{"compound": "amorphous InGaZnO_x (In/Ga/Zn molar ratio 2/1/3)", "system": "Zn atom (bonded to 4 O; 2.46 Å from the defect) at interstitial H (charge +1; as a hydroxyl; nearest metals Zn at 2.5 Å, Zn at 2.5 Å, In at 2.7 Å, Zn at 2.7 Å and In at 3.0 Å)", "method": "r²SCAN", "remark": "such values missed their lab check; a learned potential made the glass", "nuclear quadrupole coupling constant C_Q of ⁶⁷Zn [MHz]": 15.1, "quadrupolar asymmetry parameter ηQ": 0.60}
{"compound": "SiCl4 adsorbed on graphite(0001)", "system": "coverage 0.77 per nm², intact", "method": "RPBE-D3//r2SCAN+rVV10", "remark": "not checked against measurements", "E_slab+ads − E_slab − E_ads,free [eV]": -0.39}
{"compound": "amorphous SiO2 film surface with an areal OH density of 4.1/nm²", "system": "reaction O-H* + Ru(tmm)(CO)3 → O-Ru(CO)3(tmm·H)* (Ru(tmm)(CO)3 = tricarbonyl(trimethylenemethane)ruthenium) at a full inhibitor layer of butylphosphonic acid (bound by BuPO3H2 + OH* → PC4H10O3* + H2O; 3.4 per nm²), 1.45 nm² cell, gas at 10 Pa", "method": "transition-state theory on HSE06-D3(BJ)//r2SCAN+rVV10", "remark": "not checked against measurements; a structure isn't fully relaxed; from a constrained structure, not a true saddle; one patch of a glass that a learned potential made; the final products' energy is unknown; the slab has a lower form; with estimated vibrations", "log10 of the net rate per site in s⁻¹ at 150 °C, ignoring competing reactions": -40.6, "log10 of the net rate per site in s⁻¹ at 250 °C, ignoring competing reactions": -33.2, "log10 of the net rate per site in s⁻¹ at 350 °C, ignoring competing reactions": -28.1}
{"compound": "O-site N in amorphous In-Ga mixed oxide ([In]:[Ga] = 1:5)", "system": "at an O site originally bonded to Ga at 1.91 Å, Ga at 2.06 Å, Ga at 2.07 Å, In at 2.33 Å", "method": "r²SCAN", "remark": "a learned potential made the glass; not checked against measurements, and a related check on crystals missed; a single hole may be bound too weakly; one site in one model", "(+/0) level's depth below the conduction band minimum [eV]": 1.34, "(0/-) level's depth below the conduction band minimum [eV]": 1.52, "(+/0) level relative to the valence band maximum [eV]": 0.74, "(0/-) level relative to the valence band maximum [eV]": 0.57}
{"compound": "β-Si3N4(0001) with 6.0 Si-H and 6.0 NH per nm²", "system": "band of the antisymmetric Si-N stretch of NH bonded to two Si (mixed with the bend of SiH bonded to three N; bend of NH bonded to two Si; 9 modes per cell), 1.5 nm² cell", "method": "GGA-PBEsol", "mean internuclear distance r of the bonds taking part in the stretch [angstrom]": 1.723}
{"compound": "amorphous HfO2 with 6.7 F per nm²", "system": "surface Hf atom (bonded to 5 O and F; 3.2 Å below the surface's top heavy atom; one of 2 alike)", "method": "r2SCAN+rVV10", "remark": "one small patch, and a learned potential made the glass; the surface is metastable, as it has a lower form", "d_min(Hf–O) [angstrom]": 2.01, "maximum bond distance r_max(Hf–O) [angstrom]": 2.20, "Hf-F bond distance [angstrom]": 2.09}
{"compound": "SiBr3Cl adsorbed on Si-terminated hexagonal MoSi2(10-11)", "method": "r2SCAN+rVV10//rev-vdW-DF2", "remark": "the same calculation in rev-vdW-DF2 missed its lab check", "chemisorption or physisorption energy (negative if bound) [eV]": -0.54, "reaction energy of formation from gaseous HCl, SiH4, HBr and H2 [eV]": -3.71}
{"compound": "rutile-type TiO2(110) slab with 0.9 HCl per nm² adsorbed on its originally bare surface", "system": "reaction HCl(g) → HCl(surface, split or whole), 1.15 nm² cell", "method": "RPBE//r2SCAN+rVV10", "remark": "not checked against measurements; sensitive to the slab's thickness", "coverage-averaged reaction energy, 0 → this coverage [eV]": -0.71}
{"compound": "otherwise H-covered Si(001)-2×1", "system": "reaction SiHCl3(g) → SiHCl2* + Cl* (dissociative adsorption) at neighbouring atoms of two dimers in one row (bare Ge and bare Ge), 2.36 nm² cell", "method": "HSE06-D3(BJ)//r2SCAN+rVV10", "remark": "not checked against measurements", "pre-reaction adsorption energy, negative when bound [eV]": -0.57, "reaction energy from separated reactants to product [eV]": -2.20}
{"compound": "monoclinic zirconia", "space_group": "P2_1/c", "system": "Fe_Zr, charge -1, spin 5/2, about C1 symmetry, nucleus: O with 3 Zr at 2.12 to 2.20 Å and 1 Fe at 2.34 Å, 2.34 Å from the atom with the most spin", "method": "HSE06", "¹⁷O isotropic hyperfine coupling constant [MHz]": -6.15, "oxygen-17 anisotropic hyperfine constant b, defined by A∥ = a + 2b [MHz]": -1.75, "¹⁷O quadrupole coupling constant [MHz]": -1.10, "electric field gradient asymmetry parameter": 0.42, "Voronoi atomic spin population ρ [electrons]": 0.041, "local s-channel spin population (PAW-sphere projection) [electrons]": 0.004}
{"compound": "the sublimation Ga2(C4H7O2)2(Et)4(s) → Ga2(C4H7O2)2(Et)4(g) (C4H7O2 has SMILES CC(=O)C(C)[O-])", "system": "molecular crystal, space group P-1, 2 formula units per primitive cell, hypothetical packing copied from the Al analogue, an ordered model of a disordered crystal", "method": "r2SCAN+rVV10//rev-vdW-DF2", "remark": "the same calculation in rev-vdW-DF2 missed its lab check on differences between like compounds", "E_sub (no ZPE or thermal corrections) [kJ mol⁻¹]": 138.1, "latent heat of sublimation at 298 K, estimated by subtracting 2RT from the static energy [kJ mol⁻¹]": 133.2}
{"compound": "single Cl atom adsorbed on clean TiN(100)", "method": "r2SCAN+rVV10", "remark": "not checked against measurements; the program warned about an electronic state", "energy of adsorption from the free atom (negative for stable adsorption) [eV]": -4.177}
{"compound": "gaseous RuBr3", "system": "name: ruthenium tribromide", "method": "B2GP-PLYP-D3(BJ)//ωB97X-D3(BJ)", "electronic energy of the S = 5/2 state relative to the S = 3/2 state [eV]": 0.30, "Eel(doublet) − Eel(quartet) [eV]": 0.49}
{"compound": "clean Ru(0001)", "system": "reaction [C4H7O]* + HfCp(NMe2)3 → NMe2* + [C4H7O]Hf(C5H5)(NMe2)2* (HfCp(NMe2)3 = (cyclopentadienyl)tris(dimethylamido)hafnium) at a full inhibitor layer of butanal (bound by butanal → C4H7O* + ½ H2; 3.8 per nm²), 1.57 nm² cell", "method": "r2SCAN+rVV10", "remark": "an unconfirmed saddle", "reacting Hf-O distance at the transition state [angstrom]": 2.86, "reacting Hf-N distance at the transition state [angstrom]": 2.43, "reacting N-Ru distance at the transition state [angstrom]": 2.47}
{"compound": "β-gallium oxide", "space_group": "C2/m", "system": "W_Ga, on the Ga site with 6 O neighbours at a mean 2.00 Å, net spin 2 μB at charge +1 and 3 μB at charge 0", "method": "DD-r2SCAN", "mass-weighted structural difference ΔQ = (Σ mi ΔR_i²)^½ between charge states +1 and 0 [amu^½ Å]": 1.50, "peak atomic displacement for the +1/0 charge-state pair [angstrom]": 0.11}
{"compound": "tetragonal (P42/nmc) Hf0.5Zr0.5O2 with Ga on 12.5% of the cation sites and compensating vacancies on 3.12% of the O sites", "system": "clamped to the polar phase's (111) plane at +2% biaxial strain, in its own lowest orientation, one quasi-random Hf14Zr14Ga4O62 cell", "method": "r2SCAN+rVV10", "remark": "not checked against measurements; the tetragonal cell is distorted, and is tetragonal only on average", "tr(ε∞)/3": 4.73}